## tetragonal LaNiPtGa₂ [P4/nmm, No. 129]
DFT-r2SCAN results
reflectance (450 nm): 49 %
reflectance (550 nm): 53 %
reflectance (633 nm): 59 %
reflectance (650 nm): 60 %

## hexagonal NbMnB [P6̄2m, No. 189]
DFT-r2SCAN results
reflectance (450 nm): 58 %
reflectance (550 nm): 56 %
reflectance (633 nm): 62 %
reflectance (650 nm): 63 %

## cubic ScMgNiRh [F4̄3m, No. 216]
DFT-r2SCAN results
reflectance (450 nm): 34 %
reflectance (550 nm): 51 %
reflectance (633 nm): 61 %
reflectance (650 nm): 62 %

## Ba6Au5 [Immm]
DFT-r2SCAN results
reflectance (450 nm): 26 %
reflectance (550 nm): 37 %
reflectance (633 nm): 45 %
reflectance (650 nm): 48 %

## tetragonal La₂ScPt₄Ge₃ [P4̄m2, No. 115]
DFT-r2SCAN results
reflectance (450 nm): 45 %
reflectance (550 nm): 40 %
reflectance (633 nm): 42 %
reflectance (650 nm): 41 %

## cubic MnAgAuAl [F4̄3m, No. 216]
DFT-r2SCAN results
reflectance (450 nm): 45 %
reflectance (550 nm): 34 %
reflectance (633 nm): 65 %
reflectance (650 nm): 69 %

## tetragonal CeFe₄Al₈ [I4/mmm, No. 139]
DFT-r2SCAN results
reflectance (450 nm): 50 %
reflectance (550 nm): 52 %
reflectance (633 nm): 55 %
reflectance (650 nm): 55 %

## Fe2RuSi [F-43m]
DFT-r2SCAN results
reflectance (450 nm): 49 %
reflectance (550 nm): 65 %
reflectance (633 nm): 62 %
reflectance (650 nm): 59 %

## orthorhombic CeReB₄ [Pbam, No. 55]
DFT-r2SCAN results
reflectance (450 nm): 45 %
reflectance (550 nm): 47 %
reflectance (633 nm): 45 %
reflectance (650 nm): 46 %

## cubic Zr₄Mn₇Ge₆ [Im3̄m, No. 229]
DFT-r2SCAN results
reflectance (450 nm): 46 %
reflectance (550 nm): 46 %
reflectance (633 nm): 51 %
reflectance (650 nm): 52 %

## monoclinic RhIrAl₄ [C2/m, No. 12]
DFT-r2SCAN results
reflectance (450 nm): 45 %
reflectance (550 nm): 44 %
reflectance (633 nm): 43 %
reflectance (650 nm): 42 %

## orthorhombic Nb₂WAu [Cmmm, No. 65]
DFT-r2SCAN results
reflectance (450 nm): 56 %
reflectance (550 nm): 61 %
reflectance (633 nm): 62 %
reflectance (650 nm): 63 %